DFT results

r2SCAN meta-GGA predicts that Hg2SnGeP4 in I-4 has a volumetric mass density of 6.223 g/cc, a mean distance to the closest neighbouring atom of 2.421 Å, an a-axis lattice constant of 5.819 Å, a c of 11.29 Å and an average P-site bond length (4 nearest neighbors) of 2.498 Å.

WC gives VRu2 in Immm (-0.8% biaxial strain in the (100) plane) an electronic DOS in a window of about ±0.2 eV centered on the Fermi energy of 1.420 states/eV per atom and a mean magnitude of the group velocity on the Fermi surface of 3.259 10⁵ m/s.

r2SCAN meta-GGA predicts that the potassium scandium niobium oxide K₃ScNb₂O₈ in P-3m1 has a volumetric mass density of 3.461 g/cc, a mean distance to the closest neighbouring atom of 2.035 Å, an a-axis lattice constant of 5.929 Å, a c of 7.502 Å and an average Sc-site bond length (6 nearest neighbors) of 2.117 Å.

SevenNet-l3i5 (machine-learned potential) predicts that ordered SrS₀.₂₅Se₀.₇₅ in P4/mmm has a second-order elastic constant C44 of 16.56 GPa, a Poisson's ratio (Voigt–Reuss–Hill average) of 0.281, a longitudinal acoustic velocity (polycrystalline average) of 4.158 km/s, an aggregate shear-wave velocity V_S of 2.294 km/s and a Debye temperature (elastic) of 243.8 K.

M06-HF gives NbTe₂Br₂ in P-1 ((001) in-plane biaxial strain of +4.5%) a calculated minimum direct band gap of 6.023 eV.

r2SCAN meta-GGA gives CsRb3Pd2H8 in P-4 a volumetric mass density of 3.297 g/cc, a mean distance to the closest neighbouring atom of 2.035 Å, an a-axis lattice constant of 5.961 Å, a c of 8.650 Å, a mean Cs–neighbor distance (8 nearest neighbors) of 3.102 Å and a mean Rb–neighbor distance (8 nearest neighbors) of 3.020 Å.

DFT-LDA gives the rubidium potassium sulfide RbKS in P4/nmm (remark: doubtful: it includes the strain energy of another functional's geometry) a formation energy from the elements of -1.12 eV per atom.

DFT (PBEsol) predicts that the actinium indium fluoride AcInF₆ in R-3m (under an applied pressure of 8 GPa) (remark: without LO-TO splitting) has a top zone-centre optical mode of 597 cm⁻¹.

DFT (PBEsol) gives the tantalum niobium vanadium carbide Ta₂NbV₃C₃ in P3m1 an electron-phonon resistivity at 300 K of 31.0 μΩ·cm.

OFR2 predicts that HfZrTiSeS₅ in Cm (remark: doubtful) has an electron effective mass of 0.80 m_e.

r2SCAN meta-GGA predicts that the potassium strontium osmium oxide K₂SrOsO₆ in Fm-3m has a lowest zone-centre optic mode frequency (negative when imaginary) of -57.04 cm⁻¹ and a birefringence (n_e − n_o) of 0.000.

r2SCAN meta-GGA predicts that Hf2MoSiC4 in P3m1 (+2.25% uniaxial strain along [1-100]) has a cell volume per atom of 13.8 Å3/atom.

optB88-vdW predicts that the strontium aluminum oxide Sr₃AlO in Pm-3m has an electronic DOS in a window of about ±0.2 eV centered on the Fermi energy of 1.019 states/eV per atom.

PET-MAD-S 1.6 (machine-learned potential) gives MgZn₄Se₃Te₂ in Cm ((001) in-plane biaxial strain of -2%) a cell volume per atom of 25.1 Å3/atom.

DFT (PBEsol) predicts that Zn2HfO4 in C2/m (-0.5% biaxial strain in the (010) plane) has a total energy per atom referenced to zero strain of 0.462 meV atom⁻¹ and an average of the two in-plane principal stresses (tension taken as positive) of -1.167 GPa.

DFT-LDA predicts that the indium gallium arsenide In₂Ga₅As₇ in R3m (remark: doubtful: it includes the strain energy of another functional's geometry) has a formation energy from the elements of -0.27 eV per atom.

PET-OMat-S (machine-learned potential) gives the Ta-V-Sn compound TaVSn₂ in I4mm a highest Γ-point phonon frequency of the simulation cell of 237.5 cm⁻¹ and a mixing energy relative to VSn and TaSn in the I4/mmm structure of 10.21 meV atom⁻¹.

PET-OMAD-S (machine-learned potential) gives ordered Si₀.₅Ge₀.₁₂₅Sn₀.₃₇₅ in Pmm2 (under an applied pressure of 1 GPa) (remark: without LO-TO splitting) a top zone-centre optical mode of 443 cm⁻¹.

MACE-MPA-0 (machine-learned potential) predicts that the tantalum niobium telluride Ta₅NbTe₆ in P-62m (remark: doubtful: it relaxed to a cell whose proportions differ from the given one's by over 8%) has a formation energy from the elements of 0.08 eV per atom.

r2SCAN meta-GGA gives Ga₅Al₂P₃Sb₄ in R3m (under an applied pressure of 4.5 GPa) (remark: without LO-TO splitting) a top zone-centre optical mode of 467 cm⁻¹.

r2SCAN meta-GGA predicts that Y3Ru2Au in P4/mmm (+3% uniaxial strain along [100]) has a cell volume per atom of 20.9 Å3/atom.

r²SCAN+D3(BJ) gives Pt₃S₂Se₂Te₂ in P3m1 an a-axis lattice constant of 3.783 Å, a c of 15.41 Å, a volumetric mass density of 9.235 g/cc and a mean distance to the closest neighbouring atom of 2.526 Å.

SevenNet-0 (machine-learned potential) gives Cu5Ge in R32 (+2.4% biaxial strain in the (0001) plane, other dimensions held) a lowest zone-centre optic mode frequency (negative when imaginary) of 75.39 cm⁻¹.

PET-OMat-S (machine-learned potential) predicts that Sn₂Mo₂CGe₃ in Pmm2 has a formation energy from the elements of 0.63 eV per atom.